complex of hydrogen with silicon-site boron close to where Si₄O₅N₂ meets (001)-oriented Si, 3.5 Å into the Si from interface 1 by HSE06 (remark: one site in one model; shallow levels aren't counted) -> defect charge stable across the Si bandgap 0.00 e
O vacancy near the interface of HfO2/SiO2 on Si(001) (model 2), 2.6 Å into the amorphous SiO2 from interface 1, the upper (001) face of Si against SiO2 by TASK (remark: one site in one model; shallow levels aren't counted) -> defect charge stable across the Si bandgap 0.00 e